PBEsol run on LiTaO3 (space group Cmcm), (010) surface, 7.5 Å film finished: mean distance to the nearest neighbour = 1.853 Å, distance between the film's outermost nuclei = 6.015 Å, shortest distance between two atoms = 1.778 Å